Task: estimate the ωB97X-D3(BJ) result for an intermediate of the gas-phase oxidative addition Rh(EtCp) + PH3 → RhH(EtCp)(PH2) (triplet state, old and new bonds both present).
Answer: d(P–H) for the bond broken by the reaction 1.64 Å, Mayer bond order (MBO) of the P–H bond cleaved during the reaction 0.58, Rh-P bond distance (bond that forms during the reaction) 2.26 Å, Rh-P Mayer bond order (bond formed by the reaction) 0.80, Rh-H bond distance (bond that forms during the reaction) 1.69 Å and Rh-H Mayer bond order (bond formed by the reaction) 0.41